Crystal	Space group	System	Method	Heat of formation [eV per atom]	measured
Te2Cl	Pnma	no spin	HSEsol	-0.2	-
Rb2AgTaS4	#70	-	r2SCAN meta-GGA	-1.2	-
TiVS2	#164	no spin	r2SCAN meta-GGA	-1.3	-
NbS4	#5	-	HSEsol	-0.8	-
Na3CuMn2Te4	Cm	-	r2SCAN meta-GGA	-0.7	-
LiAl2NbO6	#146	-	r2SCAN meta-GGA	-3.0	-
Th6Ni5Bi5Sb3	#1	-	r2SCAN meta-GGA	-0.8	-
CuCrS2 (copper chromium disulfide)	#166	-	r2SCAN meta-GGA	-0.7	-
Na4BiNiO6	#5	-	r²SCAN+U	-1.5	-
S (sulphur)	#152	-	r²SCAN+D4	0.0	S (monoclinic, P21/c): formation enthalpy = 0.3 kJ/mol, or 0.00311 eV/atom (298 K)
K2CoSnO4	#82	-	r²SCAN+U	-1.7	-
YNi2O4	#88	-	r2SCAN meta-GGA	-2.1	-
Mg3(SO4)2(OH)2	#12	-	HSE06 hybrid DFT	-2.0	-
BiAs2Te3I3	C2/m	-	r²SCAN+rVV10	-0.2	-
RuVO5	#74	-	r²SCAN+U	-1.7	-
NaCrTc2O6	#146	-	r²SCAN+U	-1.9	-
AgSrScSe3	#63	-	r²SCAN+rVV10	-1.6	-
MgInF3	#221	-	r²SCAN+rVV10	-3.0	-
Li8AlAs	P63mc	-	DFT (PBE)	-0.3	-
Li3Ti4O9	C2/m	-	r2SCAN meta-GGA	-3.0	-
ScSbO4	#14	-	DFT (PBE)	-2.3	-
RbNiO2	I-42d	-	r²SCAN+U	-1.2	-
ThRhIrZn	#129	-	r2SCAN meta-GGA	-0.6	-
RhSb	Pnma	-	r2SCAN meta-GGA	-0.5	-